At the GGA-PBEsol level, KLaSiCO$_6$ (Pmn2$_1$) (remark: doubtful: the cell and its end members may not have kept one structure) shows a mixing energy relative to KLaC$_2$O$_6$ and KLaSi$_2$O$_6$ in the Pmn21 structure of 10.04 meV atom⁻¹.